Calculated properties

DFT (r2SCAN) predicts that He at an interstitial site (Heᵢ) in tetragonal Ti₂CuAl₅ [P4/mmm, #123] has a binding energy of one added He atom of -3.51 eV, a volume that one added He atom takes up of 8.3 Å³ and a change of the cell's net moment with one He atom added of 0.00 μB.
DFT (r2SCAN) predicts that He at an interstitial site (Heᵢ) in hexagonal Zr₃Ti₂Si₃ [P6₃/mcm, #193] has a binding energy of one added He atom of -2.37 eV, a volume that one added He atom takes up of 5.1 Å³ and a change of the cell's net moment with one He atom added of 0.00 μB.
DFT (r2SCAN) predicts that interstitial He in Zr2Ti5N8 [P-1] has a binding energy of one added He atom of -0.89 eV, a volume that one added He atom takes up of 1.9 Å³ and a change of the cell's net moment with one He atom added of 0.00 μB.